Computed values

With DFT-PBEsol, we obtain for Cs2RbBr3F6 (space group C2/m) an electron effective mass of 1.13 m0.
With PET-OMAD-S (machine-learned potential), we obtain for LaCu2Zn2 (space group I4/mmm) a stiffness matrix element C11 of 79.86 GPa, a stiffness matrix element C12 of 69.54 GPa, a stiffness matrix element C13 of 78.81 GPa, a stiffness matrix element C33 of 97.91 GPa and a stiffness matrix element C44 of 24.48 GPa.